Computed values

1. amorphous Sn17.9Ga14.6In4O63.6: r2SCAN+rVV10 (remark: a learned potential made the glass; this method failed its lab check; its conductivities tend to be low) Allen-Feldman thermal conductivity (100 K) 0.443 W/(m K), Allen-Feldman thermal conductivity (150 K) 0.598 W/(m K), Allen-Feldman thermal conductivity (200 K) 0.705 W/(m K), Allen-Feldman thermal conductivity (250 K) 0.780 W/(m K), Allen-Feldman thermal conductivity (400 K) 0.898 W/(m K), Allen-Feldman thermal conductivity (500 K) 0.934 W/(m K)
2. amorphous Zn24.2Ga10.3In10.3O55.2: r2SCAN+rVV10 (remark: a learned potential made the glass; this method failed its lab check; its conductivities tend to be low) Allen-Feldman thermal conductivity (100 K) 0.447 W/(m K), Allen-Feldman thermal conductivity (150 K) 0.572 W/(m K), Allen-Feldman thermal conductivity (200 K) 0.655 W/(m K), Allen-Feldman thermal conductivity (250 K) 0.711 W/(m K), Allen-Feldman thermal conductivity (400 K) 0.796 W/(m K), Allen-Feldman thermal conductivity (500 K) 0.821 W/(m K)
3. amorphous Zr86Hf14 oxide: r2SCAN+rVV10 (remark: a learned potential made the glass; this method failed its lab check; its conductivities tend to be low) Allen-Feldman thermal conductivity (600 K) 1.17 W/(m K)
4. amorphous Zr24.8Y7.4Hf3.2O59.4N5.2: r2SCAN+rVV10 (remark: a learned potential made the glass; this method failed its lab check; its conductivities tend to be low) Allen-Feldman thermal conductivity (600 K) 1.16 W/(m K)
5. amorphous As17Ge15Sb5Te63: r2SCAN+rVV10 (remark: a learned potential made the glass; this method failed its lab check; its conductivities tend to be low) Allen-Feldman thermal conductivity (600 K) 0.130 W/(m K)
6. amorphous Si36.3Zr4.5O14.2N45: r2SCAN+rVV10 (remark: a learned potential made the glass; this method failed its lab check; its conductivities tend to be low) Allen-Feldman thermal conductivity (100 K) 0.427 W/(m K), Allen-Feldman thermal conductivity (150 K) 0.682 W/(m K), Allen-Feldman thermal conductivity (200 K) 0.881 W/(m K), Allen-Feldman thermal conductivity (250 K) 1.03 W/(m K), Allen-Feldman thermal conductivity (400 K) 1.31 W/(m K), Allen-Feldman thermal conductivity (500 K) 1.40 W/(m K)
7. amorphous W40Pb36Te24 oxide: r2SCAN+rVV10 (remark: a learned potential made the glass; this method failed its lab check; its conductivities tend to be low) Allen-Feldman thermal conductivity (100 K) 0.250 W/(m K), Allen-Feldman thermal conductivity (150 K) 0.307 W/(m K), Allen-Feldman thermal conductivity (200 K) 0.347 W/(m K), Allen-Feldman thermal conductivity (250 K) 0.376 W/(m K), Allen-Feldman thermal conductivity (400 K) 0.427 W/(m K), Allen-Feldman thermal conductivity (500 K) 0.445 W/(m K)
8. In-Zn-Ge-O glass (cation ratio In:Zn:Ge = 75:13:12): r2SCAN+rVV10 (remark: a learned potential made the glass; this method failed its lab check; its conductivities tend to be low) Allen-Feldman thermal conductivity (600 K) 0.832 W/(m K)
9. amorphous Zn63In24Ga13 oxide: r2SCAN+rVV10 (remark: a learned potential made the glass; this method failed its lab check; its conductivities tend to be low) Allen-Feldman thermal conductivity (600 K) 0.847 W/(m K)
10. amorphous P14Se86: r2SCAN+rVV10 (remark: a learned potential made the glass; this method failed its lab check; its conductivities tend to be low) Allen-Feldman thermal conductivity (600 K) 0.142 W/(m K)
11. amorphous Ge22Se55Te23: r2SCAN+rVV10 (remark: a learned potential made the glass; this method failed its lab check; its conductivities tend to be low) Allen-Feldman thermal conductivity (600 K) 0.131 W/(m K)
12. amorphous Si88Ti12 oxide: r2SCAN+rVV10 (remark: a learned potential made the glass; the cells have voids; this method failed its lab check; its conductivities tend to be low) Allen-Feldman thermal conductivity (600 K) 1.09 W/(m K)